Calculated properties

Calculations on Nb$_{5}$TaAs$_{2}$P$_{4}$ [No. 44] ((001) biaxial strain, ε = -1%) with r²SCAN yield a longest Nb bond length in the first coordination shell of 2.615 Å and a perpendicular strain ε$_{⊥}$ along the (001) normal of 0.906 %.
Calculations on SnTe (stannous telluride) [No. 131] (keeping the PtTe lattice) with HSE (remark: doubtful) yield a density of electronic states g(E) within roughly 0.2 eV on either side of the Fermi level of 0.512 states/eV per atom.
With GGA-PBEsol, we obtain for CdAg$_{2}$SiSe$_{3}$Te [No. 8] ((100) biaxial strain, ε = +3%) an energy difference ΔE with respect to the unstrained lattice of 11.15 meV per atom and a half-trace of the in-plane stress tensor (compression negative) of 2.295 GPa.
Calculations on PbZr$_{2}$Ba$_{3}$O$_{9}$ [No. 164] with r²SCAN yield a CBM effective mass of 0.65 mₑ.
Calculations on Zn$_{2}$Cd$_{4}$Se$_{3}$STe$_{2}$ [No. 5] with GGA-PBEsol yield an average volume per atom of 27.3 A^3/atom.
With WC, we obtain for Pb$_{3}$Si$_{3}$Ge$_{2}$ [No. 25] (remark: doubtful: it includes the strain energy of another functional's geometry) a heat of formation of 0.30 eV per atom.
Calculations on Ga$_{2}$CdBa$_{2}$O$_{6}$ [No. 12] with r²SCAN yield a volumetric mass density of 5.825 g/cm³, an average nearest-neighbor distance of 1.986 Å, an a of 10.27 Å, a b-axis length of 5.964 Å, a lattice constant c of 6.452 Å and an angle β between the conventional lattice vectors a and c of 116.1 °.
Calculations on BiSb$_{3}$Si$_{2}$O$_{10}$ [No. 1] with GGA-PBEsol yield an average volume per atom of 13.6 A^3/atom.
With LDA, we obtain for AgLi$_{4}$Cl$_{5}$ [No. 160] a calculated electronic band gap of 2.60 eV.
Calculations on Cu₃CeBi₂ [P3̄m1] with HSE yield an average volume per atom of 21.6 A^3/atom.
Calculations on Al$_{2}$Ga$_{2}$Sc$_{3}$N$_{7}$ [No. 166] with HSE yield a calculated E$_{g}$ (direct) of 2.174 eV.
With r²SCAN, we obtain for Al$_{2}$Zn$_{3}$S$_{5}$Se [No. 146] ((0001) biaxial strain, ε = -0.5%) a perpendicular strain ε$_{⊥}$ along the (0001) normal of 0.247 %.
Calculations on TaSi$_{2}$C$_{3}$ [No. 119] with MS-B86bl yield a density of electronic states g(E) within roughly 0.2 eV on either side of the Fermi level of 0.356 states/eV per atom.
Calculations on AlRh$_{5}$ [No. 123] with LAK yield a heat of formation of -0.32 eV per atom.
With SevenNet-l3i5 (machine-learned potential), we obtain for InScOSe$_{2}$ [No. 129] a wavenumber of the lowest-lying optical phonon at the Brillouin zone centre (negative if imaginary) of 22.29 1/cm.
Calculations on WNbGeSi3 [P4/mmm] with PET-OMAD-S (machine-learned potential) yield a G$_{H}$ of 131.2 GPa, a Young's modulus (Voigt–Reuss–Hill average) of 316.7 GPa, a second-order elastic constant C$_{11}$ of 302.2 GPa, a second-order elastic constant C$_{12}$ of 125.3 GPa, a second-order elastic constant C$_{13}$ of 96.15 GPa and a second-order elastic constant C$_{33}$ of 383.1 GPa.